r2SCAN+rVV10 run on non-crystalline Si₃₄C₅₂H₁₄ (mass density 2.204 g cm⁻³) (remark: a learned potential made the glass; this method failed its lab check; its conductivities tend to be low) finished: κAF at 300 K = 0.905 W/m·K, thermal diffusivity (300 K) = 0.510 mm²/s
r2SCAN with HSE06's shift run on amorphous Hf72W28 oxide (remark: a learned potential made the glass) finished: calculated band gap energy by the Tauc method = 4.236 eV, index of refraction at 633 nm = 2.043
r2SCAN+rVV10 run on amorphous As19Si18Sb5Se58 (remark: a learned potential made the glass; this method failed its lab check; its conductivities tend to be low) finished: 100 K thermal conductivity by the Allen-Feldman (AF) method = 0.121 W/m·K, 150 K thermal conductivity by the Allen-Feldman (AF) method = 0.129 W/m·K, 200 K thermal conductivity by the Allen-Feldman (AF) method = 0.133 W/m·K, 250 K thermal conductivity by the Allen-Feldman (AF) method = 0.135 W/m·K, 400 K thermal conductivity by the Allen-Feldman (AF) method = 0.139 W/m·K, 500 K thermal conductivity by the Allen-Feldman (AF) method = 0.139 W/m·K
r2SCAN+rVV10 run on amorphous Hf37La37Al26 oxide (remark: a learned potential made the glass) finished: density (d) = 6.781 g cm⁻³, Young modulus = 109.478 GPa, average cation coordination number = 6.018, average bond distance = 2.218 angstrom, energy of formation from the elements = -3.622 eV atom⁻¹
r2SCAN+rVV10 run on non-crystalline Ge₁₅As₁₀Te₄₆Se₂₉ (remark: a learned potential made the glass; this method failed its lab check; its conductivities tend to be low) finished: 100 K thermal conductivity by the Allen-Feldman (AF) method = 0.117 W/m·K, 150 K thermal conductivity by the Allen-Feldman (AF) method = 0.121 W/m·K, 200 K thermal conductivity by the Allen-Feldman (AF) method = 0.123 W/m·K, 250 K thermal conductivity by the Allen-Feldman (AF) method = 0.124 W/m·K, 400 K thermal conductivity by the Allen-Feldman (AF) method = 0.125 W/m·K, 500 K thermal conductivity by the Allen-Feldman (AF) method = 0.125 W/m·K
r2SCAN+rVV10 run on amorphous Zr63Al37 oxide (remark: a learned potential made the glass) finished: isochoric specific heat capacity from harmonic phonons at 100 K = 0.184 kJ/(kg K), isochoric specific heat capacity from harmonic phonons at 150 K = 0.301 kJ/(kg K), isochoric specific heat capacity from harmonic phonons at 200 K = 0.396 kJ/(kg K), isochoric specific heat capacity from harmonic phonons at 250 K = 0.469 kJ/(kg K), isochoric specific heat capacity from harmonic phonons at 300 K = 0.524 kJ/(kg K), isochoric specific heat capacity from harmonic phonons at 400 K = 0.595 kJ/(kg K)
r2SCAN+rVV10 run on non-crystalline 48.1In₂O₃-32.6GeO₂-19.3HfO₂ (mol%) (remark: a learned potential made the glass; this method failed its lab check; its conductivities tend to be low) finished: 100 K thermal conductivity by the Allen-Feldman (AF) method = 0.424 W/m·K, 150 K thermal conductivity by the Allen-Feldman (AF) method = 0.551 W/m·K, 200 K thermal conductivity by the Allen-Feldman (AF) method = 0.638 W/m·K, 250 K thermal conductivity by the Allen-Feldman (AF) method = 0.698 W/m·K, 400 K thermal conductivity by the Allen-Feldman (AF) method = 0.791 W/m·K, 500 K thermal conductivity by the Allen-Feldman (AF) method = 0.819 W/m·K
r2SCAN+rVV10 run on non-crystalline 70SnO₂-30MgO (mol%) (remark: a learned potential made the glass) finished: ε∞ = 3.94, zero-frequency dielectric constant = 14.1